First-principles data

| compound | case | theory | ionisation energy [eV] |
|---|---|---|---|
| xenotime-type scandium phosphate(110) surface | thickness t = 4.7 Å | DFT (r2SCAN) | 8.2 |